Simulation summary

Task: estimate the PBEsol result for rhombohedral Co2Ni3 (R-3m, #166).
Answer: aggregate shear-wave velocity VS 3.568 km/s and Debye temperature derived from elastic moduli 542.4 K

Task: estimate the PET-OMAD-S (machine-learned potential) result for triclinic Cd2SnSe2S2 (P1, #1).
Answer: aggregate shear-wave velocity VS 1.723 km/s and Debye temperature derived from elastic moduli 192.3 K

Q: What does SevenNet-l3i5 (machine-learned potential) give for NdIrInAl3Ga (Fmmm) (remark: not the ground state)?
A: The aggregate shear-wave velocity VS is 2.207 km/s and the Debye temperature derived from elastic moduli is 271.8 K.

Task: estimate the PBEsol result for K4Ag2Au2SeS3 (Imm2).
Answer: aggregate shear-wave velocity VS 1.843 km/s and Debye temperature derived from elastic moduli 209.8 K

Q: What does PBEsol give for Fe4Si5Ge3 (C2)?
A: The aggregate shear-wave velocity VS is 3.556 km/s and the Debye temperature derived from elastic moduli is 478.5 K.

Task: estimate the PET-OMat-S (machine-learned potential) result for orthorhombic Ta2TiFe3As3 (Amm2, #38).
Answer: aggregate shear-wave velocity VS 2.647 km/s and Debye temperature derived from elastic moduli 367.2 K

Task: estimate the PET-OMat-S (machine-learned potential) result for triclinic Mg2Cd2AsSe2I (P1, #1).
Answer: aggregate shear-wave velocity VS 1.791 km/s and Debye temperature derived from elastic moduli 190.5 K

Task: estimate the PBEsol result for Co2PtNiAl2 (P4mm).
Answer: aggregate shear-wave velocity VS 3.082 km/s and Debye temperature derived from elastic moduli 449.6 K